{"compound": "Cd1 Cu2 Se3 Si1 Te1", "space_group": "Cm", "method": "a search for surface states (r2SCAN)", "theoretical reach of empty surface states into the gap [eV]": 0.00, "theoretical reach of filled surface states into the gap [eV]": 0.00, "theoretical part of the gap that surface states fill [eV]": 0.00}
{"compound": "Al3 Cu1 P2 Se2", "space_group": "P4̄m2", "method": "a search for surface states (r2SCAN+rVV10)", "theoretical reach of empty surface states into the gap [eV]": 0.01, "theoretical reach of filled surface states into the gap [eV]": 0.00, "theoretical part of the gap that surface states fill [eV]": 0.01}
{"compound": "In2 O7 Si2", "space_group": "C2/m", "method": "a search for surface states (r2SCAN)", "theoretical reach of empty surface states into the gap [eV]": 0.35, "theoretical reach of filled surface states into the gap [eV]": 0.28, "theoretical part of the gap that surface states fill [eV]": 0.63}
{"compound": "TaSb3O7", "space_group": "P21", "method": "a search for surface states (r2SCAN)", "theoretical reach of empty surface states into the gap [eV]": 0.00, "theoretical reach of filled surface states into the gap [eV]": 0.00, "theoretical part of the gap that surface states fill [eV]": 0.00}
{"compound": "Ag1 Lu1 Se2", "space_group": "P2₁2₁2₁", "method": "a search for surface states (r2SCAN+rVV10)", "remark": "may differ on a face or cut of like energy", "theoretical reach of empty surface states into the gap [eV]": 0.00, "theoretical reach of filled surface states into the gap [eV]": 0.00, "theoretical part of the gap that surface states fill [eV]": 0.00}
{"compound": "baddeleyite-type TaON", "method": "a search for surface states (r2SCAN)", "remark": "may differ on a face or cut of like energy", "theoretical reach of empty surface states into the gap [eV]": 0.00, "theoretical reach of filled surface states into the gap [eV]": 0.23, "theoretical part of the gap that surface states fill [eV]": 0.23}
{"compound": "Al1 In2 P3", "space_group": "I4̄m2", "method": "a search for surface states (r2SCAN+rVV10)", "remark": "may differ on a face or cut of like energy", "theoretical reach of empty surface states into the gap [eV]": 0.37, "theoretical reach of filled surface states into the gap [eV]": 0.00, "theoretical part of the gap that surface states fill [eV]": 0.37}
{"compound": "stannite Cu₂CdSiTe₄", "method": "a search for surface states (r2SCAN)", "theoretical reach of empty surface states into the gap [eV]": 0.00, "theoretical reach of filled surface states into the gap [eV]": 0.00, "theoretical part of the gap that surface states fill [eV]": 0.00}